First-principles data

zincblende SiSn, under uniaxial strain of -1% in the [111] direction by revPBE → E(ε) − E(0) 0.943 meV per atom, uniaxial stress (+ tensile, − compressive) -1.060 GPa
rhombohedral In6PAs4Sb (R3), under uniaxial strain of +1% in the [1-100] direction by MACE-MPA-0 (machine-learned potential) → E(ε) − E(0) 0.503 meV per atom, uniaxial stress (+ tensile, − compressive) 0.535 GPa
tetragonal Pb2TiSnO6 (I4mm), under biaxial strain of +1.5% in the (001) plane, other dimensions fixed by MACE-MPA-0 (machine-learned potential) → E(ε) − E(0) 5.095 meV per atom, average of the two in-plane principal stresses (tension taken as positive) 3.518 GPa
orthorhombic BaSrZr2O6 (Amm2), under uniaxial strain of -0.75% in the [010] direction by rigid-ion Morse (force field) (remark: doubtful) → E(ε) − E(0) 0.589 meV per atom, uniaxial stress (+ tensile, − compressive) -1.728 GPa
hexagonal MgZnO2 (P-6m2), under uniaxial strain of +0.8% in the [0001] direction by PET-OMAD-S (machine-learned potential) → E(ε) − E(0) 0.363 meV per atom, uniaxial stress (+ tensile, − compressive) 1.269 GPa
monoclinic In2GeSiO7 (Cm), (100)-plane biaxial strain: +0.75% by MACE-MPA-0 (machine-learned potential) → E(ε) − E(0) 0.864 meV per atom, average of the two in-plane principal stresses (tension taken as positive) 1.417 GPa
ScAlIn2O6 (R3), -4.5% uniaxial strain along [0001] by PET-OMAD-S (machine-learned potential) → E(ε) − E(0) 13.00 meV per atom, uniaxial stress (+ tensile, − compressive) -8.143 GPa
monoclinic Cd7SSe2Te4 (Cm), (001)-plane biaxial strain: +0.8% by SevenNet-0 (machine-learned potential) → E(ε) − E(0) 0.406 meV per atom, average of the two in-plane principal stresses (tension taken as positive) 0.247 GPa